Calculated properties

- F-terminated Ge(111) (one F per surface Ge atom), etch step H(g) → H (on the site's neighbour Ge), with the surface's Ge-Ge parted (the first reaction of H• near the Ge-Ge back bond of (*Ge)2GeF2; once the site has reacted with 1 F2), 1.25 nm² cell: r²SCAN+rVV10 (remark: an adsorbed atom starts beneath the surface; its k-points omit Γ, so the gap may be too wide) E_HOMO − E_vac of the slab before reaction -7.59 eV, energy of the lowest unoccupied state of the initial slab, referenced to vacuum -6.09 eV
- Si(110), with one H on each top Si atom, etch step (*Si)(*SiH)SiF2 + F2(g) → (*SiH)SiF3 + *SiF (F2 breaking the Si-Si back bond; once the site has reacted with 1 HF), 1.25 nm² cell: r²SCAN+rVV10 (remark: its k-points omit Γ, so the gap may be too wide) E_HOMO − E_vac of the slab before reaction -5.50 eV, energy of the lowest unoccupied state of the initial slab, referenced to vacuum -3.45 eV, highest occupied energy level of the slab relative to vacuum after the reaction step and removal of any gaseous product -5.86 eV, vacuum-aligned lowest unoccupied level of the product slab, free of gaseous products -3.78 eV